trigonal CoNiP2 [P-3m1] by DFT-PBEsol => density of states within about 0.4 eV of the Fermi level 0.591 states/eV per atom
hexagonal NbSSe [P-6m2] by optB88-vdW (remark: doubtful) => density of states within about 0.4 eV of the Fermi level 0.700 states/eV per atom
orthorhombic AlAsInN [Pmm2] by LAK => density of states within about 0.4 eV of the Fermi level 0.239 states/eV per atom
tetragonal CuFe2NiPt4 [P4/mmm], 1:1 superlattice by RPBE (remark: not the ground state) => density of states within about 0.4 eV of the Fermi level 0.829 states/eV per atom, spin polarisation near the Fermi level -51.95 %, largest spin moment on one atom 3.168 μB
orthorhombic FeSb2 [Pnnm] by DFT-PBE (remark: doubtful) => density of states within about 0.4 eV of the Fermi level 0.661 states/eV per atom, spin polarisation near the Fermi level -49.97 %
tetragonal CN2Nb4 [I-4m2] by DFT-PBE => density of states within about 0.4 eV of the Fermi level 0.453 states/eV per atom
orthorhombic GeSi3Ta2Ti2 [Pmmm], 1:1 superlattice by DFT-PBEsol => density of states within about 0.4 eV of the Fermi level 0.508 states/eV per atom
trigonal N6NbTi2WZr2 [P3m1], 1:1 superlattice by RPBE => density of states within about 0.4 eV of the Fermi level 0.430 states/eV per atom